First-principles data

When the barium zirconium titanium oxide Ba2ZrTiO6 (P4/mmm) (+2.4% uniaxial deformation along [001], cell otherwise fixed) is calculated with DFT-PBEsol, the average nearest-neighbor distance is 2.189 Å, the d_min(Zr–first shell) is 2.050 Å and the first-shell Zr bond distance (max.) is 2.183 Å.

We ran DFT-PBE on Sn2CGe (P-4m2) and found that its C13 is 48.91 GPa, its C33 is 107.9 GPa and its C44 is 48.26 GPa.

When NbW2Ta (P2/m) (-2.4% biaxial strain in the (001) plane) is calculated with PET-OMat-S (machine-learned potential), the strain energy is 17.32 meV per atom and the ⟨σ∥⟩ (tension positive) is -7.123 GPa.

When the molybdenum niobium sulfide MoNbS4 (P-6m2) (biaxially strained by +1.2% in the (0001) plane) is calculated with GFN1-xTB (tight binding), the density of electronic states g(E) within roughly 0.2 eV on either side of the Fermi level is 0.764 states/eV per atom, the strain energy is 2.703 meV per atom and the ⟨σ∥⟩ (tension positive) is 1.906 GPa.

When HfSiO4 (I-4m2) (+1.5% biaxial strain in the (001) plane) is calculated with DFT (LDA), the out-of-plane strain normal to (001) is -1.404 %.

When the cesium lithium cadmium fluoride CsLiCdF4 (P4/mmm) is calculated with HSEsol, the calculated bandgap is 4.90 eV.

When the yttrium scandium indium nitride YSc2InN4 (I4/mmm) is calculated with DFT (LDA), the bulk modulus B0 is 203 GPa.

We ran DFT-PBE on the scandium gallium aluminum nitride ScGaAl2N4 (P-42m) ((001) biaxial strain, ε∥ = +1.6%, ε⊥ = 0) and found that its strain energy is 6.557 meV per atom and its ⟨σ∥⟩ (tension positive) is 5.571 GPa.

When Al4P3As (Cm) is calculated with SCAN (remark: doubtful), the electron effective mass is 0.32 m_e.

We ran MACE-MPA-0 (machine-learned potential) on a sheet of HfZrVSe6 and found that its formation enthalpy is -1.09 eV atom⁻¹.

When the strontium zirconium hafnium oxide Sr2ZrHfO6 (Amm2) is calculated with AM05, the average volume per atom is 14.0 Å³/atom.

When SnHfO2S (P4/mmm) (at 4 GPa) is calculated with GLLB-SC, the electron effective mass is 0.16 m_e.

When the ruthenium tantalum oxide RuTaO4 (Cmmm) (under 15 GPa) is calculated with PW91, the calculated bandgap is 0.00 eV.

We ran DFT-PBEsol on the scandium indium aluminum nitride Sc3InAlN5 (I4mm) (biaxially strained by +3% in the (110) plane) (remark: doubtful: the gap is so narrow that the bands may be inverted) and found that its mh* (harmonic average over directions) is 0.346 m_e.

We ran revPBE on RuIrCu6Al8 (Cmmm) and found that its average volume per atom is 13.7 Å³/atom.

When zinc thiochromite (ZnCr2S4) (Fd-3m) (at the lattice parameters of CdCr2S4) is calculated with r2SCAN+rVV10, the electron effective mass is 0.31 m_e.